r2SCAN+rVV10 gives the etch step Cl2(g) → Cl (on a further Si) + Cl (on the site's neighbour Si), with the surface's Si-Si parted, and Si-H formed (the first reaction of Cl2 near the Si-Si back bond of (*GeH)(*Si)2SiH) on H-terminated Si0.5Ge0.5(100)-(2×1) with one H per dimer atom (near the site: one Si that starts bonded to Si at 2.35, Ge at 2.38, Ge at 2.40 and Ge at 2.41 Å, 1.22 nm² cell) (remark: its k-points omit Γ, so the gap may be too wide; one random arrangement of the alloy) a calculated electronic band gap of the thin slab prior to the step, with surface states included of 1.68 eV, a calculated gap between the highest occupied and lowest unoccupied levels of the thin slab at the TS, including surface states of 0.23 eV and a calculated post-reaction thin-slab bandgap (products adsorbed, surface states included) of 1.20 eV.
rev-vdW-DF2//r2SCAN+rVV10 gives ZrCl4 on fluorine-treated hexagonal La2O3(0001), F density 15.0 nm⁻² (adsorbed as the whole molecule, 0.83 per square nanometre) (remark: not checked against measurements; one of several forms of this termination; the surface is metastable, as it has a lower form; a bond of the surface opens) an adsorption energy, defined as E(adsorbate/surface) − E(surface) − E(free adsorbate) of -1.38 eV.